* (001) NaErCl4 surface (P2/c, #13), d_slab = 6.8 Å: PBEsol magnetic moment 0.50 μB per atom
* (110) Rb2NaNiF6 surface (Fm-3m, #225), d_slab = 5.9 Å: HSE06 magnetic moment 0.10 μB per atom
* MoMn2Al, (110)-cut slab, roughly 8 Å in thickness, outermost Al sites occupied by Sn: LDA magnetic moment 0.44 μB per atom
* (11-20) TlCrVI6 surface (P312, #149), d_slab = 14.2 Å: TASK magnetic moment 0.67 μB per atom
* UCu2As2 (P-3m1, #164): HSE12s magnetic moment 0.40 μB per atom
* FeCo4Pd3Pt3Cu (Pm): r²SCAN magnetic moment 1.14 μB per atom
* Mn3N2, (101) film, about 11 Å thick, with Cd for the outermost Mn: r²SCAN magnetic moment 1.32 μB per atom
* (100) Mn2Fe3 surface (C2/m, #12), d_slab = 17.2 Å: PBEsol magnetic moment 1.79 μB per atom